Simulation summary

compound  symmetry  case  method  remark  result  measured
SnPdLa  P63/mmc, #194  -  DFT-PBEsol  -  volume 23.9 Å³ per atom  -
zinc-blende CdTe  -  +3.38% shear strain between [001] and [110]  DFT-PBEsol  doubtful  static relative permittivity 12.0  unstrained CdTe (zincblende, F-43m): static permittivity = 10.2 (300 K)